{"compound": "clean Mo(110)", "system": "surface Mo atom (bonded to 10 Mo, and to Cl of the adsorbate; level with the adsorbate-free surface's top heavy atom; one of 9 alike) beside reacted GeCl4 (split into Ge (on Mo) and 4 × Cl (on Mo)), areal coverage of 0.89 per square nanometer", "method": "r2SCAN ΔSCF on r2SCAN+rVV10 geometries", "remark": "its lab check passed, but had no case like this; other products may be lower", "binding energy of the Mo 3d5/2 photoemission line (zero at the Fermi level, calibrated using one measured line) [eV]": 227.70, "Mo 3d5/2 binding energy shift relative to the substrate peak [eV]": -0.20, "Mo 3d5/2 XPS shift due to initial-state effects, measured from the substrate's own peak [eV]": -0.04, "Mo 3d5/2 XPS shift due to final-state effects, measured from the substrate's own peak [eV]": -0.16}
{"compound": "aqueous cleavage of the Si-H bond of Si(CH3)3-H (a cluster model of hydrogen-rich SiC or SiCO) by HF", "system": "extra explicit H2O: 3, etchant: 1 mol/L, pathway: direct, no adduct", "method": "DLPNO-CCSD(T)/CBS//B3LYP-D4 plus ωB97M-V/SMD solvation", "remark": "this method missed its lab check; the change with temperature is unreliable", "log₁₀(k_TST/s⁻¹) per bond (80 °C, [etchant] = 1 M)": -9.6}
{"compound": "the aqueous cleavage of the Si-H bond of Si-H on the dimer of a nine-atom cage cut from Si(100) and capped with H (a cluster model of silicon) by HF2⁻ with NH4⁺", "system": "3 further explicit waters, etchant at 1 mol/L, its parts already together, associative path", "method": "ωB97M-V/C-PCM//B3LYP-D4", "remark": "this method missed its lab check", "largest free energy barrier at 25 °C measured from the reactants or any preceding minimum [kJ mol⁻¹]": 121.8, "log10 of the Eyring rate constant per bond (s⁻¹) at 25 °C and 1 M preassociated etchant": -8.6}
{"compound": "clean Ru(0001)", "system": "ordered monolayer of the phosphonic acid C6H2F5O3P (R-PO(OH)2 → RPO3H* + ½ H2, R = pentafluorophenyl)", "method": "r2SCAN+rVV10 on rev-vdW-DF2 geometries", "remark": "not checked against measurements; a small difference, which magnifies errors", "reaction energy ΔEr per molecule inserted into the monolayer (from 2.65 to 3.17 molecules/nm², negative if downhill) [eV]": -3.9, "reaction energy ΔEr per molecule inserted into the monolayer (from 3.17 to 3.97 molecules/nm², negative if downhill) [eV]": -3.1}
{"compound": "Ga-Zn-O in the amorphous phase (Ga:Zn at. ratio 1:1)", "system": "Ga atom (bonded to 4 O; 3.90 Å from the defect) at an O vacancy holding one H (charge +1; as H on metal; the missing O was bonded to 1 Ga and 2 Zn; nearest metals Zn at 1.7 Å, Zn at 2.0 Å, Ga at 2.9 Å, Ga at 3.0 Å and Ga at 3.4 Å)", "method": "r2SCAN", "remark": "such values missed their lab check; a learned potential made the glass", "gallium-71 quadrupolar coupling C_Q [MHz]": 15.8, "ηQ": 0.82}
{"compound": "interstitial O near the interface of amorphous HfO2 on amorphous InGa3Zn2O8", "system": "3.1 Å into the amorphous HfO2 from interface 1, bonded to 1 Hf + 2 O at charge +2, bonded to 4 Hf at charge -2", "method": "HISS", "remark": "one site in one model; shallow levels aren't counted; includes a wider rearrangement of the stack; the defect moves or rebonds away from this site; its depth differs with its charge", "equilibrium charge state for EF = E_VBM of a-InGa3Zn2O8 [e]": 2, "equilibrium charge state at EF = EC in a-InGa3Zn2O8 [e]": -2}
{"compound": "Si-doped Σ5 (310)[001] symmetric tilt grain boundary of bcc Ta", "system": "Ta substitutional site, 3.3 Å off the boundary plane, 1 solute/1.04 nm²", "method": "r2SCAN", "remark": "this method missed its lab check", "energy of the segregated solute minus that of the solute on a substitutional site in bulk Ta [eV]": -0.91}
{"compound": "otherwise H-terminated Ge(001)-(2×1)", "system": "reaction H* + Cl* → HCl(g) (recombinative desorption) at neighbouring atoms of two dimers in one row (Ge-H and Sn-Cl), 2.56 nm² supercell", "method": "HSE06-D3(BJ)//r2SCAN+rVV10 with a ωB97M-V cluster correction", "remark": "not checked against measurements", "ΔE_rxn (separated products) [eV]": 2.25}
{"compound": "unmodified NiAl (110) surface", "system": "ordered monolayer of the amine C6H7N (R-NH2 → RNH2*, R = phenyl), 2-molecule cell, 4.33 molecules/nm²", "method": "rev-vdW-DF2", "remark": "this kind of calculation missed its lab check", "d_SAM (top uncoated-surface atom to top adsorbate atom, excl. H) [Å]": 5.9}
{"compound": "gas-phase ion-pair formation e⁻ + RhCp(C2H4) → RhCp⁻ + C2H4⁺ + e⁻", "method": "CCSD(T)//ωB97X-D3(BJ)", "remark": "not checked against measurements; some of this molecule's thresholds have a large triples correction", "thermochemical reaction threshold ΔE(0 K) [eV]": 11.72}
{"compound": "OH/H2O-terminated GaN(0001) (3:1 ratio, one ligand on every top Ga)", "system": "etch step *Ga + *OH + HF(g) + NH3(g) → *Ga-F + H2O(g) + NH3(g) (HF turning OH into H2O, with NH3 as the proton's relay), 1.05 nm² supercell", "method": "RPBE//r2SCAN+rVV10", "remark": "not checked against measurements; a barrierless path may exist; a higher saddle may lie on the way; the polar slab has an unscreened field; the saddle covers only a later part of the step; the saddle may be that of another motion; the surface is metastable, as it has a lower form", "ΔE‡ relative to the initial state [eV]": 0.60, "TS energy relative to separated reactants [eV]": -0.01, "Ea,overall (largest rise from any state to a later one, incl. desorption) [eV]": 0.60}
{"compound": "wurtzite Al0.67Sc0.33N with 8.33% Hf on the cation sublattice and 8.33% C on the anion sublattice", "system": "zero external stress, random alloy modelled by one Al28Sc16Hf4C4N44 SQS, no domain walls", "method": "PBEsol", "remark": "the same calculation in r2SCAN+rVV10 missed its lab check", "piezoelectric coefficient d33 [pm/V]": 50.6, "piezoelectric coefficient d31 [pm/V]": -17.2, "piezoelectric coefficient d15 [pm/V]": -1.7, "effective d33,f of a film clamped by its substrate, along c [pm/V]": 21.41}